Computed values

SrNiGa3 (I4mm) was studied in r²SCAN, where its compression modulus equals 72 GPa.
orthorhombic La2SnO5 (Pnma) was studied in HSE, where its calculated direct band gap equals 4.70 eV, its bandgap calculated with spin–orbit coupling (SOC) equals 4.61 eV, its ρ equals 6.08 g/cm^3 and its E_compound − E_competing phases equals 34 meV per atom.
Interstitial S in Zr5O2N5 (C2/m) was studied in r²SCAN (remark: with one N atom pushed out of its site, with the framework broken), where its interstitial sulfur binding energy equals -2.53 eV.
triclinic Sc17Ir6MoO36 (P1) was studied in r²SCAN (remark: the magnetic order is undecided), where its net magnetization equals 0.1 μB/atom.
rhombohedral CeAg3Te3 (R-3) was studied in r2SCAN+rVV10 (remark: the magnetic order is undecided), where its net magnetization equals 0.0 μB/atom.
Within r2SCAN+rVV10, the (110) surface of BeSiSb2 (I-42d) is found to have a surface energy of 1.0 J m-2.
an orthorhombic ZrCuGe(101) slab (Pnma) was studied in GGA-PBEsol, where its surface energy equals 1.9 J m-2.
Within r2SCAN+rVV10, a tetragonal La8Sn5Bi(121) slab (I-4) is found to have a surface energy of 1.1 J m-2.
Within r²SCAN, BaVO3 (Pm-3m) is found to have a maximum local magnetic moment of 0.87 Bohr magnetons, a net magnetization of 0.19 T, a magnitude of the spin polarisation P at the Fermi energy of 100 % and a FM stabilisation energy against the most favourable competing order of 13 meV per magnetic atom.
triclinic GaSe2 (P-1) was studied in r2SCAN+rVV10, where its formation enthalpy equals -0.5 eV/atom.
Within r2SCAN+U, orthorhombic gadolinium orthochromite (GdCrO3) (Pnma) (remark: the magnetic order is undecided) is found to have a net magnetization of 0.0 μB/atom.
hexagonal Ti5P3 (P63/mcm) was studied in GGA-PBEsol, where its atomic volume equals 14 Å³ per atom.